Calculated properties

free-standing Hf$_{0.5}$Zr$_{0.5}$O$_2$ slab (parent phase: monoclinic P21/c, orientation: (-101), cation layers: 8), Hf and Zr in alternate planes, 1×2 cell, bare
functional: r²SCAN+rVV10
remark: not checked against measurements
surface energy (mean of both faces): 1.73 J/m²
energy relative to the bulk monoclinic (P21/c) phase: 471.8 meV per cation
magnitude of the difference between its faces' vacuum levels: 0.00 eV